DFT results

Compound	Space group	Case	Theory	Remark	Result
orthorhombic nickel monosilicide (NiSi)	Pnma, No. 62	structure type MnP, lattice parameters b < a < c, loaded normal to (001) under uniaxial strain conditions, zero lateral strain	r2SCAN	the structure may change to another form before the highest stress; past the first instability in r2SCAN	bond length d of the most stretched Ni–Ni pair at a tensile strain of 20.2% 3.571 Å; bond length d of the most stretched Ni–Ni pair at a tensile strain of 21% 3.617 Å; bond length d of the most stretched Ni–Ni pair at a tensile strain of 21.8% 3.690 Å; bond length d of the most stretched Ni–Ni pair at a tensile strain of 22.5% 3.722 Å; bond length d of the most stretched Ni–Ni pair at a tensile strain of 24% 3.797 Å; bond length d of the most stretched Ni–Ni pair at a tensile strain of 27% 3.910 Å
cubic trinickel silicide (Ni₃Si)	Pm3̄m, No. 221	ordered fcc (L1_2), tensile axis ∥ [100], σij = 0 except for the axial component	r2SCAN	run without spin, though a magnetic state lies lower at the highest stress; past the first instability in r2SCAN	bond length d of the most stretched Ni–Ni pair at a tensile strain of 35% 2.852 Å